Simulation summary

With PBEsol, we obtain for rhombohedral CdScS2 (#166) a C13 of 31.82 GPa, a C33 of 97.19 GPa, a C44 of 24.83 GPa, a polarization-averaged intraband plasma energy of 3.348 eV, a free-carrier plasma energy in the ab plane of 2.595 eV and a c-axis Drude plasma frequency of 4.491 eV.
With r2SCAN, we obtain for rhombohedral RbTlSe (#160) (cell parameters taken from RbTlS) a ⟨dNN⟩ of 3.037 Å and a mean distance between the selenium site and the 6 closest atoms of 3.098 Å.
With PBEsol, we obtain for orthorhombic KLi2Bi (#59) a K0 of 16 GPa.
Calculations on CaNiC2 (Amm2) with r2SCAN yield a Debye temperature ΘD from the average sound velocity of 628.2 K.
Calculations on tetragonal Mg2NbPd3 (#123) with r2SCAN+SOC yield a formation energy of -0.55 eV atom⁻¹.
Calculations on tetragonal Ni2CuSi (#139) with PBEsol yield a K0 of 219 GPa.
Calculations on rhombohedral Al2BiSe (#166) with rev-vdW-DF2 (remark: doubtful) yield a Fermi velocity averaged over the Fermi surface of 9.018 10⁵ m/s.
Calculations on Ir2Rh (Immm) with HSE06 yield a computed VBM–CBM gap of 0.00 eV.
With r2SCAN+rVV10, we obtain for hexagonal NbB2 a V/N of 9.2 A^3/atom.
With BEEF-vdW, we obtain for orthorhombic LaAg (#63) a lowest zone-center optical phonon frequency (negative if imaginary) of 35.96 cm^-1.
Calculations on TiCu2Zn (Fm-3m) (on the lattice of ZrCu2Zn) with PBEsol yield a ⟨dNN⟩ of 2.654 Å and a mean distance between the titanium site and the 8 closest atoms of 2.654 Å.
Calculations on tetragonal V2MoSi2 (#127) with optB86b-vdW (remark: doubtful: the average over energy may be far from the value at the Fermi level itself, and can even change the other way) yield an electronic density of states near the Fermi level (within about 0.2 eV) of 0.867 states/eV per atom.